Formula, Symmetry, Case, Theory, γ_surf [J m⁻²]
RuRhGe3, P-4c2, (112) surface, DFT-r2SCAN, 0.93